SmCu₂O₄ in C2/c; a study of an altermagnet's splitting in HSE06 (with r²SCAN's k-mesh correction) (remark: from a coarse k-mesh); average altermagnetic spin splitting (HSE06) 0.031 eV